BeCd₄S₅ in No. 160 / DFT-PBEsol / hole effective mass (harmonic mean over directions) 0.361 m_0
SrGaSiH in P3m1, +2.4% biaxial strain in the (10-10) plane, other dimensions held / DFT-PBEsol (remark: doubtful: two programs disagree under PBEsol) / hole effective mass (harmonic mean over directions) 0.542 m_0
ScYCs₂Se₄ in No. 164 / DFT (LDA) / hole effective mass (harmonic mean over directions) 0.506 m_0
wolframite-type magnesium wolframate in No. 13, +0.5% isotropic strain within the (001) plane / mTASK (remark: doubtful) / hole effective mass (harmonic mean over directions) 2.579 m_0
Ti₂Ba₃O₇ in No. 44 / DFT (LDA) (remark: doubtful) / hole effective mass (harmonic mean over directions) 5.662 m_0
CdLaPS in No. 166 / BEEF-vdW / hole effective mass (harmonic mean over directions) 0.870 m_0 / isotropic shear modulus μ (Hill approximation) 25.50 GPa / Young's modulus E in the Hill approximation 66.34 GPa / elastic stiffness constant C11 91.99 GPa / elastic stiffness constant C12 47.63 GPa
SnSiO₃ in No. 63 / vdW-DF (remark: doubtful: it relaxed to a cell whose proportions differ from the given one's by over 8%) / hole effective mass (harmonic mean over directions) 0.294 m_0
LiScO2 in R-3m / DFT (r2SCAN) (remark: doubtful) / hole effective mass (harmonic mean over directions) 1.175 m_0
CdLi₂SiSe₄ in No. 121 / rSCAN / hole effective mass (harmonic mean over directions) 1.375 m_0
β-gallium sesquiselenide / DFT-PBEsol / hole effective mass (harmonic mean over directions) 0.276 m_0
layered perovskite strontium pyroniobate in No. 36 / DFT-PBEsol / hole effective mass (harmonic mean over directions) 1.850 m_0
AlNa₂H₅ in No. 123, +3.6% isotropic strain within the (110) plane / DFT (r2SCAN) / hole effective mass (harmonic mean over directions) 0.955 m_0 / median ħω of optical transitions 7.477 eV / strain energy Es 4.759 meV atom⁻¹ / average in-plane stress (tensile positive) 1.789 GPa
ZnCd₇S₆Se₂ in No. 156 / DFT-PBEsol / hole effective mass (harmonic mean over directions) 0.367 m_0
KRbCs₄Sb₂ in No. 189 / DFT-PBEsol (remark: doubtful: the gap is so narrow that the bands may be inverted) / hole effective mass (harmonic mean over directions) 1.173 m_0
stannite-type CdCu₂SiTe₄, -1.2% isotropic strain within the (110) plane / DFT-PBEsol / hole effective mass (harmonic mean over directions) 0.130 m_0 / strain energy Es 2.526 meV atom⁻¹ / average in-plane stress (tensile positive) -1.201 GPa
Ca₆Si₂NF in No. 225 / DFT (r2SCAN) / hole effective mass (harmonic mean over directions) 0.109 m_0